Simulation summary

Within r2SCAN meta-GGA, MgCuGe3N5 (P21/c, monoclinic) is found to have a volume of 12.0 Å³/atom. Within HSE06, on the structure from r2SCAN+U, spinel CoCr2O4 (Fd-3m) is found to have an electronic permittivity of 4.71. Within a learned potential, on a structure that the potential relaxed and DFT didn't, NiCs2P (Cmcm, orthorhombic) is found to have a volume by a learned potential, on a structure that it relaxed and DFT didn't of 30.78 Å³ per atom, a formation energy by a learned potential, on a structure that it relaxed and DFT didn't of -0.279 eV per atom and an energy above rivals by a learned potential, on a structure that it relaxed and DFT didn't of 97 meV per atom. Within r2SCAN meta-GGA, Be3Mn (R-3m, rhombohedral) is found to have a shear modulus of 138 GPa and a Young's modulus of 292 GPa.